β-Si<sub>3</sub>N<sub>4</sub>(0001) covered with NH<sub>2</sub> (6.0 nm⁻²) and NH (6.0 nm⁻²), band of the bend of NH bonded to two Si (mixed with the torsion of NH2 bonded to Si; the lower in wavenumber of 2 such; one mode per cell) at the reacting site before the step N-H* + N-HfCl3* → (N)2HfCl2* + HCl (earlier: HfCl4 binds at N-H and loses Cl as HCl), in-plane cell area of 1.5 nm² by rev-vdW-DF2 (remark: such values missed their lab check in r2SCAN+rVV10) => wave number (harmonic) 679 cm-1
hydroxylated α-Al<sub>2</sub>O<sub>3</sub>(0001) surface with 15.3 bridging OH groups per nm², band of the bend of OH bonded to two Al (mixed with the symmetric Mo-O stretch of O bonded to two Al and Mo; the 3rd highest in wavenumber of 3 such; 2 modes per cell) at the reacting site after the step O-H* + (O)2MoF4* → (O)3MoF3* + HF (earlier: MoF6 binds at O-H and loses F as HF, then the grafted group loses F as HF to another O-H), in-plane cell area of 1.4 nm² by GGA-PBEsol (remark: such values missed their lab check in r2SCAN+rVV10; the product may have lower forms) => intensity-weighted band centre (harmonic) 817 cm-1
bare Mo(110), band of the antisymmetric deformation of CH3 bonded to three Mo (the higher in wavenumber of 2 such; one mode per cell) at the reacting site after the step NMe2* → NMe* + CH3* (earlier: NMe2 is adsorbed alone), 1.1 nm² cell by rev-vdW-DF2 (remark: such values missed their lab check in r2SCAN+rVV10; the product may have lower forms) => wave number (harmonic) 1292 cm-1
α-cristobalite SiO2(101) with 4.9 single silanols per nm², band of the symmetric Hf-N stretch of N bonded to two C and Hf (mixed with the rock of CH3 bonded to N; symmetric N-C stretch of CH3 bonded to N; one mode per cell) at the reacting site after the step La-O-H* + Hf(NMe2)4 → La-O-Hf(NMe2)3* + HNMe2 (earlier: LaCp3 binds at O-H and loses Cp as CpH, then H2O replaces the grafted group's Cp with OH, releasing CpH (twice)), 1.6 nm² cell by r²SCAN+rVV10 (remark: such values missed their lab check in r2SCAN+rVV10; other bonds also changed, which the equation doesn't show; the product may have lower forms) => wave number (harmonic) 534 cm-1, harmonic wavenumber with deuterium substituted for hydrogen 472 cm-1
α-quartz GeO<sub>2</sub> [P3<sub>1</sub>21], defect pair of N on the O site and H in an interstitial position, charge 0, C1 symmetry, local vibrational mode: the 2nd highest of 3, a bend or wag of H across its bond to N by RPBE at r²SCAN's lattice => wave number within the harmonic approximation 1207 cm-1
bixbyite In2O3 [Ia-3], N on O's site next to Zn on In's site, charge +3, C1 symmetry, local vibrational mode: the 2nd highest of 3, an asymmetric O-N-O stretch by RPBE at r²SCAN's lattice (remark: its lab check passed, but had no case like this) => wave number within the harmonic approximation 906 cm-1
otherwise clean Si(001)-2×1, with its top layer of Ge, band of the antisymmetric Ge-Si stretch of SiH bonded to two Ge and Si (mixed with the motion of the slab's own bonds; one mode per cell) at the reacting site after the step SiH2* → SiH* + H* (bridging neighbouring atoms of two dimers in one row (Ge and Ge)), in-plane cell area of 2.4 nm² by r²SCAN+rVV10 (remark: the product may have lower forms) => wave number (harmonic) 345 cm-1, harmonic wavenumber with deuterium substituted for hydrogen 335 cm-1
amorphous HfO<sub>2</sub> surface model (OH coverage = 6.7 nm⁻²), band of the bend of OH bonded to two Hf (mixed with the symmetric Hf-O stretch of OH bonded to two Hf; the 7th highest in wavenumber of 7 such; one mode per cell) at the reacting site after the step O-HfCl3* + H2O → O-HfCl2(OH)* + HCl (earlier: HfCl4 binds at O-H and loses Cl as HCl), in-plane cell area of 1.2 nm² by r²SCAN+rVV10 (remark: such values missed their lab check in r2SCAN+rVV10; one small patch, and a learned potential made the glass; the product may have lower forms) => wave number (harmonic) 380 cm-1
bare Ru(0001), band of the antisymmetric C-H stretch of CH3 bonded to three Ru (2 modes per cell) at the reacting site after the step OMe* → O* + CH3* (earlier: OMe is adsorbed alone), 1.0 nm² cell by r²SCAN+rVV10 (remark: such values missed their lab check in r2SCAN+rVV10; the product may have lower forms) => intensity-weighted band centre (harmonic) 2843 cm-1, anharmonic wavenumber estimated from a Morse potential 2699 cm-1, harmonic wavenumber with deuterium substituted for hydrogen 2099 cm-1
wurtzite GaN [P6<sub>3</sub>mc], defect pair of B on the Ga site and Be in an interstitial position, charge 0, C1 but nearly Cs symmetry, local vibrational mode: the 11th highest of 13, in a phonon gap by r²SCAN (remark: its lab check passed, but had no case like this) => wave number within the harmonic approximation 411 cm-1, harmonic vibrational frequency with the defect's ¹¹B replaced by ¹⁰B 413 cm-1
zircon (ZrSiO<sub>4</sub>), defect pair of the Zr vacancy and H in an interstitial position, charge -1, C1 symmetry, local vibrational mode: the 2nd highest of 3, mainly a stretch of Si-O, in a phonon gap by HSE06 at r²SCAN's lattice (remark: its lab check passed, but had no case like this) => wave number within the harmonic approximation 772 cm-1
(OH + H)/Ge(100)-(2×1) with one pair on every dimer and all pairs oriented alike along the row, band of the Ge-O stretch of OH bonded to Ge (4 modes per cell) at the reacting site before the step O-H* + SiMe3(NMe2) → O-SiMe3* + HNMe2, in-plane cell area of 1.3 nm² by rev-vdW-DF2 => intensity-weighted band centre (harmonic) 619 cm-1
CuAu-I ordered InGaAs2 [P-4m2], vacancy of In next to interstitial H, In and Ga in alternate (001) planes (the real alloy is mostly random), charge -2, Cs symmetry, local vibrational mode: the highest of 3, mainly a stretch of As-H by r²SCAN => wave number within the harmonic approximation 2154 cm-1, harmonic frequency calculated in the 64-atom host supercell with one k-point 2187 cm-1, harmonic frequency with the defect's H replaced by D 1533 cm-1
zinc-blende CdTe, defect pair of Cl on the Te site and Na on the Cd site, charge 0, C3v symmetry, local vibrational mode: the 2nd highest of 2, 2-fold degenerate by r²SCAN (remark: the cell may be too small; may lie within the host's longitudinal optical band) => wave number within the harmonic approximation 161 cm-1, harmonic frequency calculated in the 64-atom host supercell with one k-point 160 cm-1
H/4H-SiC(0001) (1 ML, Si on-top sites), band of the antisymmetric C-H stretch of CH3 bonded to N (the 2nd highest in wavenumber of 3 such; 3 modes per cell) at the reacting site after the step Si-H* + Hf(NMe2)4 → Si-Hf(NMe2)3* + HNMe2, in-plane cell area of 1.0 nm² by GGA-PBEsol (remark: the product may have lower forms) => intensity-weighted band centre (harmonic) 2975 cm-1
bare (111)-oriented Ir, band of the in-plane vibration of H bonded to three Ir (the higher in wavenumber of 2 such; one mode per cell) at the reacting site before the step OMe* + H* → MeOH (earlier: MeOH dissociates at a bond to H), in-plane cell area of 1.0 nm² by rev-vdW-DF2 (remark: such values missed their lab check in r2SCAN+rVV10) => wave number (harmonic) 652 cm-1